Computed values

RPA@PBEsol//r2SCAN+rVV10 gives Mo(CO)6 on OH/H-terminated Si(100)-(2×1), one of each per dimer, with the OH groups all on one side of the dimer row (non-dissociative adsorption, θ = 0.85 nm⁻²) (remark: not checked against measurements) an adsorption energy (negative if bound) of -0.36 eV.